Computed values

crystal	symmetry	case	method	remark	result
defect-pyrochlore CaSnO3	-	stress-free, space group Fd-3m	r2SCAN+rVV10	not checked against measurements; the defect-pyrochlore cell's phonons weren't tested	mean bond length of Ca 2.463 Å; effective coordination number of Ca 6; mean bond length of Sn 2.062 Å; effective coordination number of Sn 6
SiO₂ on (001) silicon (model 3)	-	O atom (bonded to 1 Si at 1.53 Å; 0.0 Å from the defect's centre; 5.5 Å into the amorphous SiO2 from the interface) at an O dangling bond (backed by one Si) (charge -1; 5.5 Å into the amorphous SiO2 from the interface) in a stack	HSE06 ΔSCF	atoms' shifts narrowly missed their lab check; one small model of the interface	core-level O 1s binding-energy shift (relative to the mean line inside the amorphous SiO2 without the defect) -5.43 eV
baddeleyite-type hafnia	-	point defect Wᵢ, charge -3, spin 1/2, about C1 symmetry, nucleus: W with 4 O at 2.09 to 2.23 Å and 6 Hf at 2.57 to 2.75 Å, part of the defect and with the most spin	r2SCAN on HSE06 geometries	transition-metal guests' couplings missed their lab check; this charge is never the stable one; the orbital term is left out, and may be large; the isotropic part lacks core polarization; in a test radical the isotropic part was over 25% off the all-electron value	axial ¹⁸³W hyperfine coupling b (A∥ = a + 2b) 22.2 MHz
gas-phase dissociative ionization e⁻ + ZnCl2(OMe2) → ZnCl(OMe2) + Cl⁺ + 2 e⁻	-	-	PBE0-D3(BJ)//ωB97X-D3(BJ)	not checked against measurements	thermochemical threshold energy at 0 K 17.54 eV
tetragonal rutile tin dioxide	-	point defect Cuᵢ, in the growth that favours it most, with chemical potentials relative to the elements of 0 eV for Cu	r2SCAN with HSE06 band edges	a lower state may be missing; not checked against measurements	formation energy with Fermi level at valence band top (charge +2) -2.42 eV; formation energy with Fermi level at valence band top (charge +1) -0.20 eV; formation energy with Fermi level in mid gap 0.44 eV
cluster of 4 Zn atoms on the bare (0001) surface of α-Al₂O₃	-	lowest form found, unreacted with the surface	rev-vdW-DF2	the same calculation in r2SCAN+rVV10 missed its lab check	binding energy per atom against isolated adatoms (positive if bound) 0.19 eV; energy to detach one atom as an isolated adatom 0.43 eV; energy per atom relative to the bulk metal 0.61 eV; binding energy per atom against free atoms (positive if bound) 0.50 eV; energy to split into adsorbed clusters of 2 and 2 atoms 0.58 eV
N(CH₃)₂(ads) → CH₃NCH₂(ads) + H(ads) on C54-TiSi₂(131) (Si/Ti termination, a < b < c)	-	-	r2SCAN+rVV10//rev-vdW-DF2	the same calculation in rev-vdW-DF2 missed its lab check	activation barrier from the adsorbed reactant 1.05 eV
magnesium oxide	Fm3̄m	point defect N_O, charge +1, 2 unpaired electrons, no free-carrier scattering, 1e20 defects/cm³	PBEsol (partly with r2SCAN force constants) + T-matrix and Boltzmann transport	the same calculation in r2SCAN missed its lab check on dopants that give free carriers; the defect's scattering is probably a little low; leaves out scattering by the defect's spin or reorientation; sensitive to a small gap between the defect's levels	mean phonon-defect scattering rate (2 THz) 9.7 ns⁻¹; mean phonon-defect scattering rate (3 THz) 160 ns⁻¹; mean phonon-defect scattering rate (4 THz) 130 ns⁻¹; mean phonon-defect scattering rate (6 THz) 86 ns⁻¹; mean phonon-defect scattering rate (8 THz) 120 ns⁻¹; mean phonon-defect scattering rate (12 THz) 140 ns⁻¹
TiN	Fm-3m	interstitial Na	PBEsol on r2SCAN geometries	not checked against measurements	solution energy (against bulk Na) 10.10 eV
PF* → F* + P* on Al-terminated RuAl(100)	-	-	harmonic transition-state theory on rev-vdW-DF2	this method missed its lab check on barriers; no saddle, as the path falls straight to the products	log10 of the forward rate constant in s⁻¹ (200 °C) 10.6; log10 of the forward rate constant in s⁻¹ (300 °C) 10.9; log10 of the forward rate constant in s⁻¹ (400 °C) 11.1; log10 of the backward rate constant in s⁻¹ (300 °C, per site at unit coverages) -8.4
amorphous In-Ga-Zn oxide (In:Ga:Zn = 4:2:3)	-	O atom (bonded to 4 Zn; 3.96 Å from the defect) at interstitial H (charge +1; as a hydroxyl; nearest metals Zn at 2.2 Å, Zn at 2.6 Å, In at 2.6 Å, In at 2.7 Å and In at 2.8 Å)	HSE06 on r2SCAN geometries	such values missed their lab check; a learned potential made the glass	quadrupole coupling C_Q of ¹⁷O -1.88 MHz
hydroxylated anatase TiO₂(001) surface (4.7 terminal OH/nm²)	-	surface O atom (bonded to H and Ti, and to Zn of the adsorbate; donating an H bond to O; 0.1 Å below the adsorbate-free surface's top heavy atom) beside the adsorbed product of the step O-H* + ZnEt2 → O-ZnEt* + C2H6, coverage 0.78 per nm²	r2SCAN+rVV10	the real surface's full reconstruction is left out; the product may have lower forms	bond length O-H 1.01 Å; bond length O-Ti 1.84 Å; bond length O-Zn (to the adsorbate) 2.12 Å; hydrogen-bond length from H to its acceptor (donated to O) 1.54 Å
beta-Si₃N₄ (0001) (clean surface)	-	C atom (in C3H8Si; bonded to 2 H and Si, and to Si of the surface) of reacted SiMe3Cl (split into C3H8Si (on N and Si), H (on N) and Cl (on Si)), coverage 0.67 per nm²	r2SCAN ΔSCF on r2SCAN+rVV10 geometries	not checked against measurements; the surface is metastable, as it has a lower form; other products may be lower	core-level C 1s binding-energy shift (relative to C bonded to 3 H and Si in gaseous SiMe3Cl) -1.33 eV; initial-state part of the C 1s shift (relative to C bonded to 3 H and Si in gaseous SiMe3Cl) 0.30 eV; final-state (screening) part of the C 1s shift (relative to C bonded to 3 H and Si in gaseous SiMe3Cl) -1.63 eV
surface reaction SiH₃Cl_ads → SiH₃_ads + Cl_ads on Ti₅Si₃(0001), Si/Ti termination	-	-	rev-vdW-DF2	not checked against measurements; the program warned about an electronic state	reaction energy (each species adsorbed separately) -1.52 eV
gaseous VCl4⁻	-	triplet, anion of: vanadium tetrachloride	ωB97X-D3(BJ)	-	zero-point energy 0.132 eV; lowest harmonic wavenumber 89 cm-1; highest harmonic wavenumber 419 cm-1
palladium silicide	P6̄2m	-	optB88-vdW//rev-vdW-DF2	counts from a falsely ferromagnetic state of an element	harmonic enthalpy of formation at 298 K -0.608 eV/atom
interstitial H near the interface of Si4O5N2 on Si(001)	-	0.5 Å into the Si from interface 2, bonded to 1 N at charge +1, bonded to 1 Si at charge -1, Fermi level at the VBM of Si, against H2 molecules	HISS	one site in one model; not checked against measurements	formation energy (charge 0) 1.28 eV; formation energy (charge -1) 2.29 eV
reaction CH₂CC* + O* → CHCC* + OH* on the Co(0001) surface	-	-	r2SCAN+rVV10//rev-vdW-DF2	the same calculation in rev-vdW-DF2 missed its lab check	activation barrier from the separately adsorbed reactants 1.18 eV
antiperovskite Ti3InC	Pm-3m	r2SCAN structure	PBEsol + Boltzmann transport with a constant relaxation time	the same calculation in r2SCAN missed its lab check on Hall coefficients for a constant mean free path	ordinary weak-field Hall coefficient at 295 K (negative if electron-like) 1.87 ×10⁻¹⁰ m³/C
the gas-phase dissociative ionization e⁻ + P(OMe) → P + OCH3⁺ (rearranged) + 2 e⁻	-	-	ωB97M-V//ωB97X-D3(BJ)	not checked against measurements	thermochemical threshold energy at 0 K 10.49 eV
the reaction SiClN(C(CH3)(NCH3))(CH3)* → SiN(C(CH3)(NCH3))(CH3)* + Cl* on Si-terminated NiSi2(111)	-	-	r2SCAN+rVV10//rev-vdW-DF2	not checked against measurements	reaction energy (each species adsorbed separately) -0.11 eV
the gas-phase dissociation Mo(O2CH)3⁺ → Mo(O2CH)2 + O2CH⁺ (rearranged)	-	-	ωB97M-V//ωB97X-D3(BJ)	not checked against measurements	dissociation energy at 0 K 3.56 eV
the aqueous cleavage of the Si-N bond of Si(NHSiH3)2(OH)-NHSiH3 (a cluster model of silicon nitride) by water (helped by NH4⁺)	-	3 further explicit waters, etchant at 1 mol/L, associative path	PBE0-D3(BJ)/SMD//B3LYP-D4	this method missed its lab check	Gibbs energy of the reactant complex relative to the separated reactants (25 °C) 18.5 kJ/mol; Gibbs energy of the first transition state relative to the separated reactants (Si-O forms and H transfer, 25 °C) 89.2 kJ/mol; Gibbs energy of the first intermediate relative to the separated reactants (adduct, 25 °C) 42.7 kJ/mol; Gibbs energy of the second intermediate relative to the separated reactants (adduct, 25 °C) 38.0 kJ/mol; Gibbs energy of the product complex relative to the separated reactants (25 °C) -12.3 kJ/mol
fluorine-terminated m-ZrO₂(1̄11) with a F surface density of 18.0 nm⁻²	-	reaction ZrH3* + F* + H2(g) → ZrH4* + HF(g) at a top Zr atom (originally bonded to already come out onto the surface, 6.4 Å from its site, and has 6 F), in a rebuilt form of the surface, 1.33 nm² cell	HSE06-D3(BJ)//r2SCAN+rVV10	not checked against measurements; includes a rearrangement of the surface; the surface has many rebuilt forms, and lower ones may exist; the surface is metastable, as it has a lower form	reaction energy of the ligand's uptake 1.91 eV